At the r²SCAN molecular dynamics level, a primary O recoil in InGaZnO₄ (layered, Ga/Zn-ordered structure, axes b < a < c, bonded to 3 In and 1 Zn, 182-atom cell at 0 K, kicked along [0.04 1 0.49], 31° from pointing at a bonded neighbour, on a line that passes 1.1 Å from the O atom 2.6 Å ahead, one trajectory after a recoil of 20.6 eV) (remark: may be off, as a trajectory didn't conserve energy well) shows a minimum In–In distance reached in the cell of 2.78 Å, a minimum In–O distance reached in the cell of 1.48 Å, a minimum In–Zn distance reached in the cell of 3.21 Å, a minimum O–O distance reached in the cell of 1.66 Å, a minimum O–Zn distance reached in the cell of 1.69 Å and a minimum Zn–Zn distance reached in the cell of 2.79 Å.